Computed values

We ran DD-RSH-CAM on Au_C in orthorhombic Si2CN4 (Aea2, no. 41) and found that its shortest Au–N separation, defect charge -3 is 2.01 angstrom and its displacement of Au from the lattice site in charge state -3 is 0.82 angstrom. We ran DD-RSH-CAM on Au on Al's site in GaAl7N8 (Cm) (an ordered alloy, on the 2a site with 4 N neighbours at a mean 1.90 Å) and found that its shortest Au–N separation, defect charge +4 is 2.04 angstrom, its displacement of Au from the lattice site in charge state +4 is 0.65 angstrom, its shortest Au–N separation, defect charge +1 is 2.13 angstrom, its displacement of Au from the lattice site in charge state +1 is 0.02 angstrom, its shortest Au–N separation, defect charge 0 is 2.13 angstrom and its displacement of Au from the lattice site in charge state 0 is 0.10 angstrom.